Calculations on Al2ScN3 (No. 156) (+4.5% uniaxial deformation along [1-100], cell otherwise fixed) with HSE03 yield a computed direct band gap of 4.142 eV.
Calculations on HfZrSn2S8 (No. 12) (+1% [010] uniaxial strain) with r2SCAN yield a maximum distance from Zr to its first-shell neighbors of 2.616 Å and an average transverse strain of -0.236 %.
Calculations on MgMnSe2 (P-4m2) with r2SCAN+rVV10 yield an E_form of -1.2 eV atom⁻¹.
Calculations on a two-dimensional crystal of SnCdSe2 with PBE yield a mh* (harmonic average over directions) of 0.674 mₑ.
With r2SCAN, we obtain for KNaAl2Te4 (No. 97) (+3% uniaxial deformation along [001], cell otherwise fixed) a strain energy per atom of 6.074 meV per atom and a tension-positive uniaxial stress of 2.055 GPa.
Calculations on Mg4GeSiO8 (I-4) with r2SCAN (remark: doubtful: it includes the strain energy of another functional's geometry) yield an E_form of -2.7 eV atom⁻¹.
With PBEsol, we obtain for a two-dimensional crystal of Sn2SSe a mean nearest-neighbor separation of 2.627 Å, a thickness excluding van der Waals radii of 2.753 Å, a unit-cell parameter a of 4.128 Å, a cell length b of 4.222 Å and an average first-shell bond length around the Sn site of 2.824 Å.
With PBEsol, we obtain for RuGa (Pm-3m) (on the lattice of RuSi) a mean nearest-neighbor separation of 2.520 Å and a mean Ga-site bond distance (CN = 8) of 2.520 Å.
With PBEsol, we obtain for IrCo2 (No. 164) (+2.4% [0001] uniaxial strain) (remark: not the ground state) a unit-cell parameter a of 2.585 Å, a c-axis length of 6.281 Å, a density ρ of 14.16 g/cm^3, a mean nearest-neighbor separation of 2.494 Å, a shortest bond length from Ir to its first coordination sphere of 2.585 Å and a maximum distance from Ir to its first-shell neighbors of 2.634 Å.
Calculations on NbTiGeSi3 (No. 5) with PBE yield a density ρ of 5.528 g/cm^3, a mean nearest-neighbor separation of 2.577 Å, a unit-cell parameter a of 4.871 Å, a cell length b of 8.428 Å, a c-axis length of 4.988 Å and a β angle of the conventional unit cell of 119.1 °.
Calculations on HgSiN2 (No. 33) (pressurized to 2.5 GPa) with PBE yield a volume per atom of 12 Å^3/atom.
With HSE03, we obtain for PbSnHfTiO6 (No. 216) (remark: doubtful: the step to a band edge, which was taken from another method's bands, may not hold here) a computed direct band gap of 3.217 eV.